| Crystal | Space group | Method | Mean nearest-neighbour distance of Sc [Å] |
|---|---|---|---|
| LaScPtNiZn4 | Amm2 | r2SCAN | 2.679 |